Calculated properties

- tetragonal Cr2B: r²SCAN formation energy -0.22 eV per atom
- Ba6N3H2Br (C2/m): r²SCAN formation energy -0.89 eV per atom